Computed values

monolayer MoSe2 on Cd(0001) by r2SCAN+rVV10 with HSE06 band edges (remark: this method failed a lab check: a barrier's change between two contacts, against spectra) -> Schottky barrier Φ_n 0.370 eV, Schottky barrier Φ_p 1.44 eV
Cu3Sn(100) [Pmmn]/WSe2(0001) [P6_3/mmc] interface by r2SCAN+rVV10 with HSE06 band edges (remark: this method failed a lab check: a barrier's change between two metals on one substrate) -> Schottky barrier Φ_n 0.483 eV, Schottky barrier Φ_p 0.932 eV
Mo2B(001) [I4/mcm]/YScO3(100) [Pnma] interface by r2SCAN+rVV10 with HSE06 band edges (remark: this method failed a lab check: a barrier's change between two metals on one substrate) -> Schottky barrier Φ_n 1.90 eV, Schottky barrier Φ_p 4.41 eV
CuAu3(110) [Pm-3m]/ZnSe(110) [F-43m] interface by r2SCAN+rVV10 with HSE06 band edges (remark: this method failed a lab check: a barrier's change between two metals on one substrate) -> Schottky barrier Φ_n 1.08 eV, Schottky barrier Φ_p 1.26 eV
Fm-3m Cu(111) on R-3c CaCO3(0001) by r2SCAN+rVV10 with HSE06 band edges (remark: this method failed a lab check: a barrier's change between two metals on one substrate) -> Schottky barrier Φ_n 3.98 eV, Schottky barrier Φ_p 3.16 eV
NbP(001) [I4_1md]/HfO2(11-1) [P2_1/c] interface by r2SCAN+rVV10 with HSE06 band edges (remark: this method failed a lab check: a barrier's change between two metals on one substrate) -> Schottky barrier Φ_n 1.47 eV, Schottky barrier Φ_p 4.19 eV
Co(10-10) [P6_3/mmc]/CaS(100) [Fm-3m] interface by r2SCAN+rVV10 with HSE06 band edges (remark: this method failed a lab check: a barrier's change between two metals on one substrate) -> Schottky barrier Φ_n 0.853 eV, Schottky barrier Φ_p 2.54 eV
Fm-3m Al(110) on P-4m2 InGaP2(100) [zincblende (110)], fit 4 by r2SCAN+rVV10 with HSE06 band edges (remark: this method failed a lab check: a barrier's change between two metals on one substrate) -> Schottky barrier Φ_n 0.901 eV, Schottky barrier Φ_p 0.879 eV
Fm-3m Cu(100) on I41/amd In2S3(001) by r2SCAN+rVV10 with HSE06 band edges (remark: this method failed a lab check: a barrier's change between two metals on one substrate) -> Schottky barrier Φ_n -0.155 eV, Schottky barrier Φ_p 2.09 eV
R-3 Pd20Te7(01-12) on Pmn21 Cu2MgSiS4(010) by r2SCAN+rVV10 with HSE06 band edges (remark: this method failed a lab check: a barrier's change between two metals on one substrate) -> Schottky barrier Φ_n 1.83 eV, Schottky barrier Φ_p 1.27 eV
PtSb(10-11) [P6_3/mmc]/MnO(100) [Fm-3m] interface by r2SCAN+rVV10 with HSE06 band edges (remark: this method failed a lab check: a barrier's change between two metals on one substrate) -> Schottky barrier Φ_n 1.37 eV, Schottky barrier Φ_p 1.64 eV
Si(110) covered by Pt by r2SCAN with HSE06 band edges -> Schottky barrier Φ_n 0.659 eV, Schottky barrier Φ_p 0.460 eV; vs measured: Pt on Si: Schottky barrier for electrons 0.9 eV (n-type, highest recorded for a metal on Si), Schottky barrier for holes 0.25 eV (p-type; thin platinum silicide layer forms at interface)
Pb(111) contact to 1L-PtTe2 by r2SCAN+rVV10 with HSE06 band edges (remark: this method failed a lab check: a barrier's change between two contacts, against spectra) -> Schottky barrier Φ_n 0.615 eV, Schottky barrier Φ_p 0.0361 eV
Ni2Si(001) [Pnma]/Ca4Bi2O(001) [I4/mmm] interface, coincidence cell 2 by r2SCAN+rVV10 with HSE06 band edges (remark: this method failed a lab check: a barrier's change between two metals on one substrate) -> Schottky barrier Φ_n 1.07 eV, Schottky barrier Φ_p -0.150 eV
CuMnAs(001) [P4/nmm]/CuInTe2(001) [I-42d] interface by r2SCAN+rVV10 with HSE06 band edges (remark: this method failed a lab check: a barrier's change between two metals on one substrate) -> Schottky barrier Φ_n 0.629 eV, Schottky barrier Φ_p 0.202 eV
CuTe(001) [Pmmn]/Mg3Sb2(0001) [P-3m1] interface by r2SCAN+rVV10 with HSE06 band edges (remark: this method failed a lab check: a barrier's change between two metals on one substrate) -> Schottky barrier Φ_n 0.817 eV, Schottky barrier Φ_p -0.299 eV
Ru2Si(010) [Pnma]/AlSb(110) [F-43m] interface by r2SCAN+rVV10 with HSE06 band edges (remark: this method failed a lab check: a barrier's change between two metals on one substrate) -> Schottky barrier Φ_n 0.821 eV, Schottky barrier Φ_p 0.733 eV
Pnma TiSi(001) on I4/mmm Ba2ZrO4(110) by r2SCAN+rVV10 with HSE06 band edges (remark: this method failed a lab check: a barrier's change between two metals on one substrate) -> Schottky barrier Φ_n 0.668 eV, Schottky barrier Φ_p 3.94 eV
Cu(111) [Fm-3m]/4H SiC(10-10) interface by r2SCAN+rVV10 with HSE06 band edges (remark: this method failed a lab check: a barrier's change between two metals on one substrate) -> Schottky barrier Φ_n 1.84 eV, Schottky barrier Φ_p 1.31 eV
Ag(111)/Al2O3(100) (β-gallia structure) interface by r2SCAN+rVV10 with HSE06 band edges -> Schottky barrier Φ_n 2.66 eV; vs measured: Ag on Al2O3: Schottky barrier for electrons 2.71 eV (film, 77 K, thermally grown AlOx, 2.5 nm, Fowler-Nordheim tunnelling onset)
Mo(110) [Im-3m]/CuGaSe2(110) [I-42d] interface, coincidence cell 2 by r2SCAN+rVV10 with HSE06 band edges (remark: this method failed a lab check: a barrier's change between two metals on one substrate) -> Schottky barrier Φ_n 0.148 eV, Schottky barrier Φ_p 1.22 eV
Au(110) [Fm-3m]/BaMgF4(010) [Cmc2_1] interface by r2SCAN+rVV10 with HSE06 band edges (remark: this method failed a lab check: a barrier's change between two metals on one substrate) -> Schottky barrier Φ_n 3.69 eV, Schottky barrier Φ_p 5.77 eV
P6/mmm AlB2(0001) on F-43m AlP(110) by r2SCAN+rVV10 with HSE06 band edges (remark: this method failed a lab check: a barrier's change between two metals on one substrate) -> Schottky barrier Φ_n 0.616 eV, Schottky barrier Φ_p 1.65 eV
Cmcm BaPd(010) on Cmcm BaPdS2(110) by r2SCAN+rVV10 with HSE06 band edges (remark: this method failed a lab check: a barrier's change between two metals on one substrate) -> Schottky barrier Φ_n -0.172 eV, Schottky barrier Φ_p 1.37 eV